Calculated properties

According to DFT (r2SCAN), Sc6Cu5Ge (Immm, orthorhombic) has a bulk modulus of 95 GPa.

At the r²SCAN+rVV10 level, ScHf2Sn (Cmcm) shows a bulk modulus of 105 GPa.

At the DFT (r2SCAN) level, argyrodite Ag7PS6 shows a bulk modulus of 49 GPa.

At the DFT (r2SCAN) level, Ag2O3 (Fdd2, orthorhombic) shows a bulk modulus of 95 GPa.

According to r²SCAN+rVV10, CuAlP2S6 (R3, rhombohedral) has a bulk modulus of 37 GPa.

At the r²SCAN+rVV10 level, NaInO2 (R-3m) shows a bulk modulus of 109 GPa.

At the DFT (r2SCAN) level, TiCu3 (P4/nmm, tetragonal) shows a bulk modulus of 149 GPa.

At the DFT-LDA level, NdNi6Ge4 (P-6m2, hexagonal) shows a bulk modulus of 179 GPa.